Computed values

compound  symmetry  system  theory  calculated VBM–CBM gap [eV]
Ba2TiRuO6  I4/mmm  on the lattice of Sr2TiRuO6  HSE  0.00